{"formula": "YNiP", "sg": "P63/mmc", "xc": "GGA-PBEsol", "remark": "without LO-TO splitting", "top zone-centre optical mode [cm^-1]": 370}
{"formula": "SrAgZnGe2", "sg": "I-4m2", "xc": "r²SCAN", "remark": "without LO-TO splitting", "top zone-centre optical mode [cm^-1]": 229}
{"formula": "HfTa2N", "sg": "P4/nmm", "xc": "r²SCAN", "remark": "without LO-TO splitting", "top zone-centre optical mode [cm^-1]": 554}
{"formula": "SrCa2Te3", "sg": "P-3m1", "xc": "GGA-PBEsol", "remark": "without LO-TO splitting", "top zone-centre optical mode [cm^-1]": 215}
{"formula": "Al5PAsSb3", "sg": "Imm2", "case": "at p = 2 GPa", "xc": "GGA-PBEsol", "remark": "without LO-TO splitting", "top zone-centre optical mode [cm^-1]": 396}
{"formula": "cooperite (PtS)", "case": "(110) biaxial strain, ε = -1.6%", "xc": "optB86b-vdW", "remark": "without LO-TO splitting", "top zone-centre optical mode [cm^-1]": 473}
{"formula": "Sr4Ir4AlCdSi2", "sg": "I4mm", "xc": "r²SCAN", "remark": "without LO-TO splitting", "top zone-centre optical mode [cm^-1]": 389}
{"formula": "BaCaF4", "sg": "I41/amd", "xc": "PET-MAD-S 1.6 (machine-learned potential)", "remark": "without LO-TO splitting", "top zone-centre optical mode [cm^-1]": 356}
{"formula": "Sc6YInO12", "sg": "R-3", "xc": "HSE", "remark": "without LO-TO splitting", "top zone-centre optical mode [cm^-1]": 669}
{"formula": "WGeSi", "sg": "I4mm", "xc": "MACE-MPA-0 (machine-learned potential)", "remark": "without LO-TO splitting", "top zone-centre optical mode [cm^-1]": 302}
{"formula": "Al4Nb7Mo", "sg": "I4/mmm", "xc": "SevenNet-l3i5 (machine-learned potential)", "remark": "doubtful: it relaxed to a cell whose proportions differ from the given one's by over 8%; without LO-TO splitting", "top zone-centre optical mode [cm^-1]": 320}
{"formula": "LiNbOsSi", "sg": "F-43m", "xc": "GGA-PBEsol", "remark": "without LO-TO splitting", "top zone-centre optical mode [cm^-1]": 461}
{"formula": "PbCuAgGeS3Se", "sg": "P1", "xc": "r²SCAN", "remark": "without LO-TO splitting", "top zone-centre optical mode [cm^-1]": 384}
{"formula": "In2PdNi", "sg": "P4/mmm", "case": "on the lattice of Mg2PdNi", "xc": "vdW-DF2", "remark": "doubtful: it relaxed to a cell whose proportions differ from the given one's by over 8%; without LO-TO splitting", "top zone-centre optical mode [cm^-1]": 223}
{"formula": "CuAl2PS2", "sg": "I-4m2", "xc": "GGA-PBEsol", "remark": "without LO-TO splitting", "top zone-centre optical mode [cm^-1]": 460}
{"formula": "CaAgZnSi2", "sg": "I-4m2", "case": "(001) biaxial strain, ε = +3%", "xc": "PET-OMat-S (machine-learned potential)", "remark": "without LO-TO splitting", "top zone-centre optical mode [cm^-1]": 433}
{"formula": "PdNi2InSb", "sg": "P3m1", "xc": "MACE-MPA-0 (machine-learned potential)", "remark": "without LO-TO splitting", "top zone-centre optical mode [cm^-1]": 239}
{"formula": "CaAs2", "sg": "P21/m", "xc": "SevenNet-0 (machine-learned potential)", "remark": "doubtful: it relaxed to a cell whose proportions differ from the given one's by over 8%; without LO-TO splitting", "top zone-centre optical mode [cm^-1]": 232}
{"formula": "Cd5ZnSe4Te2", "sg": "P3m1", "xc": "GGA-PBEsol", "remark": "without LO-TO splitting", "top zone-centre optical mode [cm^-1]": 215}
{"formula": "HfTaNbC3", "sg": "Imm2", "case": "uniaxial [100] strain of -1%", "xc": "GGA-PBEsol", "remark": "without LO-TO splitting", "top zone-centre optical mode [cm^-1]": 655}
{"formula": "Heusler MgPd2In", "case": "keeping the TiPd2In lattice", "xc": "HISS", "remark": "without LO-TO splitting", "top zone-centre optical mode [cm^-1]": 256}
{"formula": "TiPt2Cu", "sg": "I4/mmm", "xc": "SevenNet-0 (machine-learned potential)", "remark": "without LO-TO splitting", "top zone-centre optical mode [cm^-1]": 173}
{"formula": "H5NCl2", "sg": "Imm2", "xc": "r2SCAN+D3(BJ)", "remark": "without LO-TO splitting", "top zone-centre optical mode [cm^-1]": 3306}
{"formula": "NaIrS2", "sg": "P63/mmc", "xc": "GGA-PBEsol", "remark": "without LO-TO splitting", "top zone-centre optical mode [cm^-1]": 346}